Simulation summary

Q: What does HSE06 give for the potassium lithium hafnium sulfide K₂Li₂HfS₄ (No. 12) (in the unit cell of K₂Li₂HfSe₄)?
A: The elastic Debye temperature θD is 242.3 K.